BaTe3 (space group P-421m, No. 113), temperature: 300 / Boltzmann equation in PET-MAD, on a structure that the potential relaxed and DFT didn't / average lattice thermal conductivity at 300 K from the Boltzmann transport equation with a machine-learned potential 0.54 W m-1 K-1 / largest principal value of the lattice thermal conductivity tensor at 300 K (machine learning interatomic potential, phonon BTE) 0.67 W m-1 K-1 / MLIP-BTE phonon thermal conductivity at 300 K, minimised over all directions 0.47 W m-1 K-1 / κ_L anisotropy (max/min) at 300 K from the phonon BTE with an ML potential 1.42 / mean phonon thermal conductivity κ_ph at 300 K for isotopically pure material (Boltzmann transport, machine-learned force field) 0.54 W m-1 K-1 / MLIP-BTE average phonon linewidth normalized by frequency at 300 K 4.1 %
K2Pd3Se4 (space group Fddd), temperature: 300 / Boltzmann equation in PET-MAD, on a structure that the potential relaxed and DFT didn't / average lattice thermal conductivity at 300 K from the Boltzmann transport equation with a machine-learned potential 0.72 W m-1 K-1 / largest principal value of the lattice thermal conductivity tensor at 300 K (machine learning interatomic potential, phonon BTE) 0.97 W m-1 K-1 / MLIP-BTE phonon thermal conductivity at 300 K, minimised over all directions 0.27 W m-1 K-1 / κ_L anisotropy (max/min) at 300 K from the phonon BTE with an ML potential 3.54 / mean phonon thermal conductivity κ_ph at 300 K for isotopically pure material (Boltzmann transport, machine-learned force field) 0.73 W m-1 K-1 / MLIP-BTE average phonon linewidth normalized by frequency at 300 K 3.8 %
marcasite-type OsTe2, temperature: 300, grain: 50 / Boltzmann equation in PET-MAD (on a structure that the potential relaxed and DFT didn't) / average lattice thermal conductivity at 300 K from the Boltzmann transport equation with a machine-learned potential 24.50 W m-1 K-1 / largest principal value of the lattice thermal conductivity tensor at 300 K (machine learning interatomic potential, phonon BTE) 28.80 W m-1 K-1 / MLIP-BTE phonon thermal conductivity at 300 K, minimised over all directions 21.8 W m-1 K-1 / κ_L anisotropy (max/min) at 300 K from the phonon BTE with an ML potential 1.32 / mean phonon thermal conductivity κ_ph at 300 K for isotopically pure material (Boltzmann transport, machine-learned force field) 26.80 W m-1 K-1 / MLIP-BTE average phonon linewidth normalized by frequency at 300 K 0.2 %
Ca3SeF4 (space group P4/mmm, No. 123), temperature: 300 / Boltzmann equation in PET-MAD, on a structure that the potential relaxed and DFT didn't / average lattice thermal conductivity at 300 K from the Boltzmann transport equation with a machine-learned potential 5.55 W m-1 K-1 / largest principal value of the lattice thermal conductivity tensor at 300 K (machine learning interatomic potential, phonon BTE) 6.59 W m-1 K-1 / MLIP-BTE phonon thermal conductivity at 300 K, minimised over all directions 3.48 W m-1 K-1 / κ_L anisotropy (max/min) at 300 K from the phonon BTE with an ML potential 1.90 / mean phonon thermal conductivity κ_ph at 300 K for isotopically pure material (Boltzmann transport, machine-learned force field) 5.63 W m-1 K-1 / MLIP-BTE average phonon linewidth normalized by frequency at 300 K 2.1 %